Computed values

Within an estimate of Ce³⁺'s light (r2SCAN+U ΔSCF and a learned potential's force constants), CaSiTeO6 (P312) is found to have an estimated Stokes shift of the Ce³⁺ emission of 0.40 eV and a predicted full width at half maximum of each of the two Ce³⁺ emission sub-bands at 300 K of 288 meV.
FeCo5Ga2 (I4/mmm) was studied in DFT-r2SCAN, where its max. atomic moment equals 3.04 μ_B, its magnetic polarization J equals 1.37 T, its absolute spin polarisation at the Fermi level equals 17 % and its energy advantage of parallel spin alignment over the best alternative arrangement equals 22 meV per magnetic atom.